the gas-phase dissociative ionization e⁻ + AsFBr2 → AsBr2⁺ + F + 2 e⁻ | ωB97M-V//ωB97X-D3(BJ) (remark: not checked against measurements) | 0 K thermochemical threshold energy: 12.83 eV
4H-SiC [P63mc], Cl on C's site next to a vacancy of C, on the hexagonal site of C and the hexagonal site of C, net spin 1 μB at charge 0 and 0 μB at charge -1 | r²SCAN (remark: such values missed their lab check) | structural relaxation energy of the q = 0 state from the atomic positions of the q = -1 state: 0.52 eV | Huang–Rhys factor on the q = 0 potential energy surface, starting from the q = -1 structure: 8.4 | ħΩ (charge 0, 0/-1 configuration coordinate): 56 meV | structural relaxation energy of the q = -1 state from the atomic positions of the q = 0 state: 0.37 eV | Huang–Rhys factor on the q = -1 potential energy surface, starting from the q = 0 structure: 5.8 | ħΩ (charge -1, 0/-1 configuration coordinate): 56 meV
a-Al$_2$O$_3$ (7.2 OH/nm²), reaction O-H* + HfCl4 → O-HfCl3* + HCl at a full inhibitor layer of acetic acid (bound by AcOH + OH* → C2H3O2* + H2O; 5.4 per nm²), less one molecule per cell,, 1.11 nm² surface unit cell, gas-phase pressure of 10 Pa | transition-state theory on optB88-vdW//r2SCAN+rVV10 (remark: not checked against measurements; one patch of a glass that a learned potential made; the reference layer relaxed to a lower form; the slab has a lower form; with estimated vibrations) | log10 of the net rate per site in s⁻¹ at 150 °C, ignoring competing reactions: -8.8 | log10 of the net rate per site in s⁻¹ at 250 °C, ignoring competing reactions: -4.6 | log10 of the net rate per site in s⁻¹ at 350 °C, ignoring competing reactions: -2.2
gas-phase ligand exchange Ru(C2H5)Cp(CO)2 + AlH3 → RuH(C2H5)(CO)2 + AlH2Cp | ωB97X-D3(BJ) | length of the reacting Ru–C bond in the first reactant: 2.25 Å | Ru-C Mayer BO (reacting bond, reactant 1): 1.82 | Hirshfeld charge q_Ru in reactant 1: 0.33 e | r(Al-H) for the reacting bond of reactant 2: 1.59 Å | Mayer bond order in reactant 2 of the Al–H bond involved in the reaction: 0.95 | charge on the aluminum centre in the second reactant by Hirshfeld partitioning: 0.49 e
InGaZnO$_4$ (space group R3m) doped with 3.1×10²¹ cm⁻³ Hf on 25% of the Ga sites, Ga/Zn layer-ordered crystal, periodic neutral dopants, pristine r2SCAN cell, no SOC | LAK on r2SCAN geometries (remark: the same calculation in HSE06 missed its lab check) | c-axis optical effective mass of the undoped host at the same electron density in the rigid-band approximation: 0.960 m0 | optical effective mass for E ⊥ c (pure host, rigid bands, equal electron count): 0.555 m0
W impurity at the Σ9 (114)[1$\bar{1}$0] symmetric tilt grain boundary in face-centered cubic Rh, 1 solute atom per 1.23 nm² | RPBE (remark: only its sign in r2SCAN was checked against measurements; the fracture surfaces are metastable) | Rice-Wang change in cleavage work per impurity atom (negative when embrittling), impurity at its minimum-energy site on either cleaved surface: -0.34 eV
gas-phase reaction Ir(EtCp)(chd) → Ir(CH3)(chd) + cyclo[C(CH2)CHCHCHCH], chd: 1,3-cyclohexadiene | RPBE//PBE0-D3(BJ) (remark: not checked against measurements) | enthalpy of reaction at 298 K: 236.2 kJ mol⁻¹
a-InGaZnO$_4$ (cooling rate 270 K/ps), O atom (bonded to 1 Ga and 2 Zn at 1.89 to 1.96 Å), defect-free quenched configuration #6 | LAK on r2SCAN geometries (remark: such values missed their lab check; a learned potential made the glass) | ¹⁷O quadrupole coupling constant (C_Q): 5.10 MHz
gas-phase reaction Al(CH3CH(CH3)O)(CH3)2 + SiH3OSiOSiH3 → Al(Si(CH3)(OSiH3)2)(CH3CH(CH3)O)(CH3), second reactant: a molecular model of a twofold Si, which is a silylene; surface modeled: silica | ωB97X-D3(BJ) (remark: the new group bends back onto the metal, which a surface may not allow) | Hirshfeld charge on Al in the product: 0.45 e | net atomic charge on the product's reaction-site Si from Hirshfeld population analysis: 0.35 e
Ru(0001) with one hcp-bound O atom per four top-layer Ru atoms (2×2 periodicity), Ta atom (bonded to 5 Cl, and to O of the surface) of intact adsorbed TaCl5, θ = 0.99 nm⁻² | r2SCAN ΔSCF on r2SCAN+rVV10 geometries (remark: its lab check passed, but had no case like this; its calibration, in a metal, may not carry over; less sure for a transition metal in a compound) | Fermi-referenced Ta 4f7/2 XPS binding energy calibrated to a single measured peak: 24.78 eV
rhombohedral YOF, point defect W$_{i}$ | r²SCAN (remark: this charge state isn't settled) | Bader charge of the W atom in charge state +6: 3.06 e | Bader charge of the W atom in charge state +4: 2.32 e | Bader charge of the W atom in charge state +3: 1.92 e | Bader charge of the W atom in charge state +2: 1.54 e | Bader charge of the W atom in charge state +1: 1.13 e | Bader charge of the W atom in charge state 0: 0.73 e
alpha-quartz SiO$_2$ [P3$_2$21], P$_{Si}$-N$_{O}$ complex, charge 0, C1 symmetry, local vibrational mode: the 2nd highest of 3, mostly of atoms other than the defect's N and P, in a phonon gap | r²SCAN | fractional contribution to the kinetic energy of the mode from one oxygen atom located 1.58 Å from the defect phosphorus: 0.40 | fraction of the mode's kinetic energy on an O atom 1.57 Å from the defect's P (larger fraction of 2 such atoms): 0.13 | proportion of the vibrational mode's kinetic energy carried by an O neighbour 1.57 Å away from the P of the defect (lesser share of 2 such neighbours): 0.11 | kinetic energy distribution (KED) fraction for the P atom in the defect: 0.09
the reaction SiH3N(CH3)2* → SiH2N(CH3)2* + H* on Si-terminated CoSi2(111) | harmonic transition-state theory on optB88-vdW//rev-vdW-DF2 (remark: the same calculation in rev-vdW-DF2 missed its lab check on barriers; the saddle is mainly another motion than the bond's breaking) | log10(k$_f$/s⁻¹) at 200 °C: 7.7 | log10(k$_f$/s⁻¹) at 300 °C: 8.6 | log10(k$_f$/s⁻¹) at 400 °C: 9.2 | log10 of the reverse rate coefficient in s⁻¹ per surface site at 300 °C, for unit coverages of the reacting species: 0.4 | log10 of the reaction probability per gas-surface collision at 300 °C: -1.2
the aqueous cleavage of the Si-N bond of Si(NHSiH3)3-NH2 (a cluster model of silicon nitride) by water (helped by HF), 3 further explicit waters, etchant at 1 mol/L, associative path | PBE0-D3(BJ)/SMD//B3LYP-D4 (remark: this method missed its lab check; the change with temperature is unreliable; ωB97M-V's Si-N barriers are far below those from measured etch rates) | log10 k (Eyring, per bond, k in s⁻¹, 80 °C, 1 M etchant): 1.2
gas-phase oxidative addition Ru(tmm)(CO)2 + CH3CH2I → Ru(C2H5)(tmm)I(CO)2, tmm: trimethylenemethane | PBE0-D3(BJ)//ωB97X-D3(BJ) (remark: the same calculation in ωB97M-V missed its lab check on activation energies; backside and radical paths weren't searched) | 298 K activation enthalpy for the singlet channel measured from the separated-reactant asymptote: 50.8 kJ mol⁻¹
formation of MoH(O)(SiH$_3$O)I$_2$ from MoO$_2$I$_2$ and SiH$_4$ via gas-phase addition | PBE0-D3(BJ)//ωB97X-D3(BJ) (remark: not checked against measurements) | ΔH$_{rxn}$ at 298 K: -62.7 kJ mol⁻¹
O interstitial at the asymmetric Σ27 (1 $\bar{4}$ 1)/($\bar{1}$1 $\bar{4}$ 5) grain boundary in fcc Cu (35.4° misorientation), site ranked 12 of 91 by stability with a machine-learned interatomic potential (1 = most stable), 1.23 solute atoms/nm² | r²SCAN (remark: not checked against measurements; the solute changed the boundary's structure) | solute energy relative to that at its most favourable site in bulk Cu (negative values indicate a segregation tendency): -0.97 eV
amorphous In-Ga-Zn oxide (In:Ga:Zn = 5:1:3), O atom (bonded to 1 In, 1 Ga and 2 Zn; 3.65 Å from the defect) at an O vacancy (charge +2; the missing O was bonded to 2 In and 2 Zn; nearest metals In at 2.4 Å, Zn at 2.5 Å, Zn at 2.5 Å, In at 2.7 Å and Zn at 3.0 Å) | r²SCAN (remark: such values missed their lab check; a learned potential made the glass) | ¹⁷O quadrupole coupling constant (C_Q): -2.91 MHz | EFG asymmetry parameter η: 0.33
near-interface hydrogen interstitial in a-HfO$_2$/ML-MoS$_2$, in amorphous HfO$_2$, 4.3 Å away from interface 1, relaxed coordination 1 × Hf + 1 × O in charge state +1 and 2 × Hf in charge state -1 | r2SCAN+rVV10 (remark: one site in one model; one charge is only metastable; its depth differs with its charge; the same calculation in HSE06 missed its lab check) | trap level E$_t$(+1/-1) measured from E$_V$ of the MoS$_2$ monolayer: 2.36 eV
aminated monoclinic HfO$_2$(001) surface with 3.8 NH$_2$ and 3.8 OH groups per nm² (all in bridging sites), reaction NH2* + aniline → NHPh* + NH3, 1.06 nm² supercell | r2SCAN+rVV10 (remark: not checked against measurements; the slab has a lower form) | reaction energy before product desorption, relative to the separated reactants: -0.23 eV | ΔE$_{rxn}$ (separated reactants → separated products): 0.11 eV | product desorption energy: 0.34 eV
titanium silicide Ti$_5$Si$_3$ [P6$_3$/mcm], vacancy-mediated migration of silver, on the Ti sublattice, in a pair with one Ti vacancy | PBEsol on r2SCAN geometries (remark: not checked against measurements) | solute–vacancy binding enthalpy at 0 K (positive when the pair is bound): 0.24 eV
amorphous In-Ga-Zn oxide (In:Ga:Zn = 1:1:2), O atom (bonded to 2 In and 2 Zn; 3.59 Å from the defect) at an O vacancy (charge 0; the missing O was bonded to 2 In and 2 Zn; nearest metals Zn at 1.7 Å, In at 2.0 Å, In at 2.1 Å, Zn at 2.4 Å and In at 3.2 Å) | r²SCAN (remark: not checked against measurements; a learned potential made the glass; with the core hole its sign may differ) | initial-state O 1s core-level binding energy shift relative to the O average in the defect-free film: -0.21 eV | initial-state oxygen 1s core-electron binding energy minus that of the same atom without the defect: -0.03 eV
gaseous SiF2(OtBu), name: (tert-butoxo)difluorosilicon | ωB97M-V without VV10//ωB97X-D3(BJ) (remark: not checked against measurements) | static isotropic electronic polarizability α$_{iso}$: 11.9 Å³
dysprosium-doped wurtzite GaN (16.7% of cation sites), stress-free, Ga$_{40}$Dy$_8$N$_{48}$ SQS supercell, one configuration | GGA-PBEsol (remark: not checked against measurements) | static dielectric tensor component ε$_{11}$ = ε$_{22}$ at constant strain (3 ∥ c): 11.14 | static dielectric constant along c at fixed strain: 13.07